Calculated properties

a single Cu adatom on Cu(100) with Zn in a quarter of its top layer
functional: transition-state theory on PBEsol with r²SCAN+rVV10's prefactor
remark: not checked against measurements; the added element's arrangement is assumed; the prefactor is assumed, and may be tenfold off
rate per path of exchange with a surface atom (25 °C): 1.4 s⁻¹
rate per path of exchange with a surface atom (100 °C): 440 s⁻¹
rate per path of exchange with a surface atom (250 °C): 310000 s⁻¹
rate per path of exchange with a surface atom (400 °C): 1.2e+07 s⁻¹